Computed values

Calculations on the (111) Rb2ReBr6 surface (Fm-3m, #225) (12.1 Å thin film) with HISS (remark: not the ground state) yield a largest atomic spin magnetic moment of 2.346 μB.